Computed values

| Compound | System | Method | Remark | Photoluminescence linewidth at 0 K for recombination of a valence-band hole with the defect in charge state +3 [eV] |
|---|---|---|---|---|
| baddeleyite-type HfO2 | Ta_i, spin magnetic moments of 1 and 0 μB in charge states +4 and +3, respectively | HSE06 | the spin is unsure; an unsure charge correction; the host also self-traps holes; such values missed their lab check | 0.48 |